Task: estimate the DFT-HSE06 result for the (0 0 1) ScZrZn3 surface in Cmcm (8.5 Å film).
Answer: work function 3.98 eV

Q: What does DFT-r2SCAN give for the (1 1 0) VSnS4 surface in Imma (9.8 Å film)?
A: The work function is 5.86 eV.